Computed values

* [Fe(NH3)3(H2O)3]2+ cation in aqueous media, octahedrally coordinated, four unpaired electrons, S = 2: B3LYP-D4/C-PCM with no outer waters shortest bond length from Fe to ammonia 2.177 Å, longest bond length from Fe to ammonia 2.194 Å, minimum Fe–O(H2O) bond distance 2.223 angstrom, longest Fe–O(H2O) bond 2.235 angstrom